According to LAK, Ta₅N₆ (P6₃/mcm) (after r2SCAN structural relaxation) has a ρ₀λ product along a (constant mean free path approximation) of 21.4 ×10⁻¹⁶ Ω m², a (ρ₀λ)_c, constant mean free path of 13.6 ×10⁻¹⁶ Ω m² and a ρλ (constant λ, from direction-averaged σ) of 18.0 ×10⁻¹⁶ Ω m².
According to PBEsol, 1T-Nb₂CS₂ (after r2SCAN structural relaxation) (remark: without dispersion, so weakly bound layers or chains may lie too far apart) has a ρ₀λ product along a (constant mean free path approximation) of 14.1 ×10⁻¹⁶ Ω m², a (ρ₀λ)_c, constant mean free path of 287 ×10⁻¹⁶ Ω m² and a ρλ (constant λ, from direction-averaged σ) of 20.7 ×10⁻¹⁶ Ω m².
According to PBEsol, HfNi₂Si₂ (I4/mmm) (remark: not checked against measurements) has a ρ₀λ product along a (constant mean free path approximation) of 11.7 ×10⁻¹⁶ Ω m², a (ρ₀λ)_c, constant mean free path of 7.14 ×10⁻¹⁶ Ω m² and a ρλ averaged over directions at constant λ of 9.63 ×10⁻¹⁶ Ω m².
According to r2SCAN + spin-orbit coupling, Sr₂Pb₃ (P4/mbm) (after r2SCAN structural relaxation) has a ρ₀λ product along a (constant mean free path approximation) of 27.7 ×10⁻¹⁶ Ω m², a (ρ₀λ)_c, constant mean free path of 29.1 ×10⁻¹⁶ Ω m² and a ρλ (constant λ, from direction-averaged σ) of 28.2 ×10⁻¹⁶ Ω m².
At the r2SCAN + spin-orbit coupling level, YRe2 (P63/mmc) (r2SCAN structure) shows a ρ₀λ product along a (constant mean free path approximation) of 16.0 ×10⁻¹⁶ Ω m², a (ρ₀λ)_c, constant mean free path of 13.3 ×10⁻¹⁶ Ω m² and a ρλ (constant λ, from direction-averaged σ) of 15.0 ×10⁻¹⁶ Ω m².
At the r2SCAN level, L21 Pd₂ZrAl (after r2SCAN structural relaxation) (remark: the lattice has imaginary phonons at 295 K in one or more functionals) shows a ρλ at constant λ of 11.1 ×10⁻¹⁶ Ω m².
At the r2SCAN level, Ba₂Pd (Pnma) (r2SCAN-relaxed structure, b < a < c) shows a ρ₀λ product along a (constant mean free path approximation) of 25.5 ×10⁻¹⁶ Ω m², a ρλ along the b axis at constant λ of 29.3 ×10⁻¹⁶ Ω m², a (ρ₀λ)_c, constant mean free path of 60.9 ×10⁻¹⁶ Ω m² and a ρλ (constant λ, from direction-averaged σ) of 33.4 ×10⁻¹⁶ Ω m².
At the r2SCAN level, CaRh₆As₄ (P6̄m2) (after r2SCAN structural relaxation) shows a ρ₀λ product along a (constant mean free path approximation) of 18.9 ×10⁻¹⁶ Ω m², a (ρ₀λ)_c, constant mean free path of 19.0 ×10⁻¹⁶ Ω m² and a ρλ (constant λ, from direction-averaged σ) of 18.9 ×10⁻¹⁶ Ω m².